First-principles data

C$_2$H$_5$N$_3$S$_3$ [Cc] by rVV10 => hole effective mass m$_h$* harmonically averaged over directions 3.201 m0, isotropic shear modulus μ (Hill approximation) 5.79 GPa, isotropic Young's modulus in the Voigt–Reuss–Hill (VRH) scheme 15.61 GPa, ν$_{VRH}$ 0.347
Ca$_2$Al$_2$S$_5$ [P$\bar{3}$m1], lattice fixed to that of Ca$_2$Al$_2$Se$_5$ by DFT (LDA) => hole effective mass m$_h$* harmonically averaged over directions 0.757 m0
SnGe$_3$Se$_3$Te [Pm], +3.38% shear deformation between [010] and [100] by r2SCAN+rVV10 => hole effective mass m$_h$* harmonically averaged over directions 0.384 m0, strain energy E$_s$ 3.340 meV per atom, stress in shear 1.212 GPa
LiTaS$_3$ [Pnma], +2% biaxial strain parallel to (010) by DFT (r2SCAN) => hole effective mass m$_h$* harmonically averaged over directions 1.317 m0
In$_2$Ga$_3$P$_4$Sb [Cm], [010] axis strained by +2.4%, remaining dimensions unchanged by DFT (r2SCAN) => hole effective mass m$_h$* harmonically averaged over directions 0.162 m0, strain energy E$_s$ 5.281 meV per atom, tension-positive uniaxial stress 2.992 GPa
AgHgSI [Pmma], +2.4% biaxial strain in the (001) plane by WC (remark: doubtful) => hole effective mass m$_h$* harmonically averaged over directions 1.284 m0
C$_{14}$H$_8$N$_2$Se$_3$ [Pca2$_1$] by MS0 => hole effective mass m$_h$* harmonically averaged over directions 4.392 m0
BaSbO3 [C2/m], +1.5% uniaxial strain along [001] by DFT (PBEsol) (remark: doubtful) => hole effective mass m$_h$* harmonically averaged over directions 0.635 m0
chalcopyrite AgGaS2 [I-42d], +3.6% biaxial strain in the (100) plane by DFT (r2SCAN) => hole effective mass m$_h$* harmonically averaged over directions 0.530 m0, median optical excitation energy 5.941 eV, strain energy E$_s$ 10.67 meV per atom, average in-plane normal stress (+ tensile, − compressive) 2.241 GPa
As$_2$S$_2$Se [R$\bar{3}$m], -0.75% biaxial strain parallel to (0001) by rev-vdW-DF2 (remark: doubtful) => hole effective mass m$_h$* harmonically averaged over directions 0.358 m0
NaKMg$_2$BiSb [Aem2] by optPBE-vdW (remark: doubtful) => hole effective mass m$_h$* harmonically averaged over directions 0.197 m0
ZrSnPtS$_6$ [P3m1], +1% biaxial strain parallel to (0001) by revTPSS => hole effective mass m$_h$* harmonically averaged over directions 2.307 m0
RbAlSe$_2$O$_8$ [P$\bar{3}$m1], at a pressure of 16 GPa by DFT (PBEsol) (remark: doubtful) => hole effective mass m$_h$* harmonically averaged over directions 2.105 m0
Sn$_2$LaTaO$_6$ [R$\bar{3}$] by TASK => hole effective mass m$_h$* harmonically averaged over directions 0.763 m0, median optical excitation energy 7.607 eV
Ga$_2$Al$_2$PAs$_3$ [P3m1], -1% axial strain in the [0001] direction by DFT (PBEsol) => hole effective mass m$_h$* harmonically averaged over directions 0.201 m0, strain energy E$_s$ 0.999 meV per atom, tension-positive uniaxial stress -1.449 GPa
B$_2$SbAs [Cm], [100] axis strained by +3%, remaining dimensions unchanged by r2SCAN-L => hole effective mass m$_h$* harmonically averaged over directions 0.284 m0, strain energy E$_s$ 10.88 meV per atom, tension-positive uniaxial stress 7.236 GPa